Simulation summary

- GaInP2 (11-20) [#156], slab thickness = 8.1 Å: PET-OMAD-S (machine-learned potential) surface energy 0.6 J/m²
- AuGaTe2 (11-20) [#160], slab thickness = 6.8 Å: DFT-PBE surface energy 0.2 J/m²
- NbW (1 0 0) [#65], slab thickness = 9.7 Å: DFT-PBE surface energy 3.3 J/m²
- cubic SZn (1 1 0), slab thickness = 3.9 Å: PET-OMAD-S (machine-learned potential) surface energy 0.4 J/m²
- CoCu [P-6m2], (11-20) surface, 6.1 Å film: DFT-PBEsol surface energy 2.3 J/m²
- CsCl-type RuSi (1 1 0), slab thickness = 4.1 Å: DFT-r2SCAN surface energy 1.9 J/m²
- AgAu (10-10) [#166], slab thickness = 5.9 Å: DFT-PBEsol (remark: doubtful: it includes the strain energy of another functional's geometry) surface energy 1.5 J/m²
- Ge2HfTi (0 1 0) [#38], slab thickness = 3.8 Å: AM05 (remark: doubtful: it includes the strain energy of another functional's geometry) surface energy 1.9 J/m²
- S3Se2Zn5 (11-20) [#160], slab thickness = 5.8 Å: r2SCAN+D3(BJ)-ATM (remark: doubtful: it includes the strain energy of another functional's geometry) surface energy 0.6 J/m²
- BaNaP (10-10) [#189], slab thickness = 20.4 Å: PW91 surface energy 0.7 J/m²
- NbW2Mo3 [C2/m], (100) surface, 14.2 Å film: DFT-r2SCAN surface energy 3.9 J/m²
- CoCuNi (11-20) [#156], slab thickness = 4.9 Å: PET-OMat-S (machine-learned potential) surface energy 2.2 J/m²